We ran r²SCAN+rVV10 on a free-standing (101) slab of polar orthorhombic (Pca21) ZrO₂ with 8 cation layers (P along c, 1 F⁻ added to the P+ surface and 1 H⁺ to the P− surface per 37 Å²) (remark: not checked against measurements) and found that its avg. cation Bader charge, cation layer no. 1 from positive polar face is 2.63 e, its avg. cation Bader charge, cation layer no. 2 from positive polar face is 2.67 e, its avg. cation Bader charge, cation layer no. 3 from positive polar face is 2.68 e, its avg. cation Bader charge, cation layer no. 4 from positive polar face is 2.68 e, its avg. cation Bader charge, cation layer no. 5 from positive polar face is 2.68 e and its avg. cation Bader charge, cation layer no. 6 from positive polar face is 2.68 e. When a freestanding HfO₂ membrane with (001) faces and 6 cation layers, derived from the monoclinic P21/c polymorph (O → 2 Cl substitution, 1 per 26 Å² on each side) is calculated with r²SCAN+rVV10 (remark: not checked against measurements), the cation Bader charge averaged over cation layer 1 on both sides (layer 1 = outermost) is 2.57 e, the cation Bader charge averaged over cation layer 2 on both sides (layer 1 = outermost) is 2.65 e and the cation Bader charge averaged over cation layer 3 on both sides (layer 1 = outermost) is 2.66 e. We ran r²SCAN+rVV10 on a free-standing (010) slab of polar orthorhombic (Pca21) Hf₀.₅Zr₀.₅O₂ with 6 cation layers (polar c axis, alternating Hf/Zr planes, 2 × (O → 2 F) per 27 Å² surface cell on each side) (remark: not checked against measurements; it may have no barrier to the lower form; only metastable) and found that its cation Bader charge averaged over cation layer 1 on both sides (layer 1 = outermost) is 2.76 e, its cation Bader charge averaged over cation layer 2 on both sides (layer 1 = outermost) is 2.68 e and its cation Bader charge averaged over cation layer 3 on both sides (layer 1 = outermost) is 2.67 e.